{"formula": "one Sc atom filling a monovacancy 3.0 Å beneath the Mo(100) surface", "xc": "rev-vdW-DF2", "height of Sc above the clean surface's top atoms [Å]": -3.01, "displacement of Sc from the lattice site [Å]": 0.02, "distance from Sc to the nearest Mo [Å]": 2.76, "Bader charge of Sc [e]": 1.22, "largest displacement of a host atom [Å]": 0.07}
{"formula": "single Sc-for-Rh substitution in the uppermost atomic plane of Rh(100)", "xc": "rev-vdW-DF2", "height of Sc above the clean surface's top atoms [Å]": 0.32, "displacement of Sc from the lattice site [Å]": 0.32, "distance from Sc to the nearest Rh [Å]": 2.76, "Bader charge of Sc [e]": 1.43, "largest displacement of a host atom [Å]": 0.05}
{"formula": "Sc in place of one Pt atom 2.3 Å below the Pt(111) surface", "xc": "rev-vdW-DF2", "height of Sc above the clean surface's top atoms [Å]": -2.18, "displacement of Sc from the lattice site [Å]": 0.13, "distance from Sc to the nearest Pt [Å]": 2.74, "Bader charge of Sc [e]": 1.59, "largest displacement of a host atom [Å]": 0.06}
{"formula": "Sc in place of one Si atom 0.4 Å below the Si-terminated TaSi2(10-12) surface", "xc": "rev-vdW-DF2", "height of Sc above the clean surface's top atoms [Å]": 0.14, "displacement of Sc from the lattice site [Å]": 0.52, "distance from Sc to the nearest Si [Å]": 2.77, "distance from Sc to the nearest Ta [Å]": 2.90, "Bader charge of Sc [e]": 1.17, "largest displacement of a host atom [Å]": 0.14}
{"formula": "Sc_Zr in ZrSi₂(021) (Si-terminated, site depth 4.6 Å)", "case": "axes c < a < b", "xc": "rev-vdW-DF2", "height of Sc above the clean surface's top atoms [Å]": -4.63, "displacement of Sc from the lattice site [Å]": 0.02, "distance from Sc to the nearest Si [Å]": 2.70, "Bader charge of Sc [e]": 1.31, "largest displacement of a host atom [Å]": 0.02}
{"formula": "Sc in place of one Si atom 0.5 Å below the Si/Ti-terminated C54-TiSi2(131) surface", "case": "axes a < b < c, Sc relaxes off the site", "xc": "rev-vdW-DF2", "remark": "a host atom moved far off its site", "height of Sc above the clean surface's top atoms [Å]": -0.02, "displacement of Sc from the lattice site [Å]": 0.90, "distance from Sc to the nearest Si [Å]": 2.71, "distance from Sc to the nearest Ti [Å]": 2.83, "Bader charge of Sc [e]": 1.29, "largest displacement of a host atom [Å]": 1.22}